## Sc5IrZn4 [P4/mmm], Mg substituting for Sc (site 1 of 3), 1 in 20
DFT-PBEsol results
density of states within about 0.4 eV of the Fermi level: 0.698 states/eV per atom

## Sc5RhAg4 [P4/mmm], (101) facet, t_film = 9.7 Å
DFT-HSE06 results
work function: 3.57 eV

## Ca2LaAu2, thin film exposing the (101) face, thickness: approx. 8 Å, indexing: ordered cell, substitution: Ba for outermost Ca
DFT-r2SCAN results
density of states within about 0.2 eV of the Fermi level: 0.856 states/eV per atom

## BaCaFeN2 [C2/m]
PET-OMat-S (machine-learned potential) results
remark: not the ground state
volume: 19.7 Å³/atom

## β′-Mg9Si5, Mg-site Zn (Zn_Mg) (4-fold site), 1-in-18 replacement
r2SCAN+rVV10 results
density of states within about 0.4 eV of the Fermi level: 0.071 states/eV per atom

## La6In2N [Fm-3m], (111) facet, t_film = 11.6 Å
DFT (LDA) results
remark: doubtful: it includes the strain energy of another functional's geometry
surface energy: 0.89 J/m2

## YPdTl [P31m]
r2SCAN+SOC results
density of states within about 0.4 eV of the Fermi level: 0.576 states/eV per atom

## Hf5C4N [C2/m], (100) facet, t_film = 9.4 Å
DFT-PBEsol results
density of states within about 0.2 eV of the Fermi level: 0.452 states/eV per atom

## InAl8 [I4/mmm], (001) facet, t_film = 8.0 Å
DFT (LDA) results
work function: 4.39 eV

## BaCaPt2Ga2 [P-3m1]
DFT-r2SCAN results
density of states within about 0.4 eV of the Fermi level: 0.554 states/eV per atom

## Zr4Co3RuSi4 [P-1]
SevenNet-l3i5 (machine-learned potential) results
volume: 15.3 Å³/atom

## Mg2Ir5ZnB2 [P4/mbm], neutral Ir-on-Zn antisite defect (Ir_Zn), supercell size: 40 atoms
BEEF-vdW results
density of states within about 0.4 eV of the Fermi level: 0.410 states/eV per atom